formula, symmetry, system, theory, remark, result
LaAuSn, "P63mc, No. 186", -1% biaxial strain in the (0001) plane, r²SCAN, without LO-TO splitting, highest phonon wavenumber at q = 0 (without LO–TO splitting) 160 cm-1
RbMgP3O6, "R3, No. 146", -, r2SCAN+D3(BJ)-ATM, -, lowest ω_opt(Γ) (< 0 if imaginary) 78.76 cm-1; average ε∞ 2.855; mean long-wavelength refractive index 1.690; Δn (ne − no) 0.084